Simulation summary

Hf2N3Ti2 in C2/m, monoclinic, dilute-limit Cd incorporation
functional: DFT-r2SCAN
heat of solution of cadmium on the hafnium sublattice: 3.21 eV
heat of solution of cadmium on the hafnium sublattice at the solubility limit: 3.21 eV
relaxation volume of Cd on the Hf site: 2.9 Å³